PBE predicts that RbAu (Pm3̄m) has an average ε∞ of 5.276.